DFT results

## Ca2InGaF8 (P2/m)
r²SCAN shifted to the HSE06 gap results
refractive index at 589 nm at 16° to the c axis: 1.61
refractive index n$_{b}$ at 589 nm: 1.65
real part of the refractive index at 589 nm with the electric field 16° off the a axis: 1.71

## K$_{2}$PdC$_{2}$O$_{6}$ (C2/m, #12)
r2SCAN meta-GGA results
m$_{h}$* along b: 1.5 m_e
hole effective mass along the c axis: 50 m_e